At the r²SCAN level, KNaPtF6 [P312] shows a per-atom electron population of the occupied K(3p) states of 6.0, a K 3p-band center vs. VBM (occupied states) of -10.65 eV, a per-atom electron population of the occupied Pt(5d) states of 7.4, a Pt 5d-band center vs. VBM (occupied states) of -3.03 eV, a per-atom electron population of the occupied F(2p) states of 5.6 and a F 2p-band center vs. VBM (occupied states) of -3.24 eV. According to r²SCAN, the barium lanthanum tantalum oxide Ba₂LaTaO₆ [P2₁/c, monoclinic] has a per-atom electron population of the occupied Ba(5p) states of 5.9, a Ba 5p-band center vs. VBM (occupied states) of -10.72 eV, a per-atom electron population of the occupied La(5d) states of 1.3, a La 5d-band center vs. VBM (occupied states) of -2.19 eV, a per-atom electron population of the occupied La(4f) states of 0.3 and a La 4f-band center vs. VBM (occupied states) of -1.15 eV. At the r2SCAN+rVV10 level, Ba3Ga2Te6 [C2/c] shows a per-atom electron population of the occupied Ba(5p) states of 6.0, a Ba 5p-band center vs. VBM (occupied states) of -13.29 eV, a per-atom electron population of the occupied Ga(4s) states of 1.1, a Ga 4s-band center vs. VBM (occupied states) of -6.92 eV, a per-atom electron population of the occupied Ga(4p) states of 2.0 and a per-atom electron population of the occupied Te(5s) states of 1.8. According to r²SCAN, Sc2Rh5SnB2 [P4/mbm] has a per-atom electron population of the occupied Sn(5p) states of 2.8, a mean energy of the filled tin 5p states measured from the Fermi level of -4.18 eV, a per-atom electron population of the occupied B(2p) states of 2.5 and a mean energy of the filled boron 2p states measured from the Fermi level of -4.52 eV.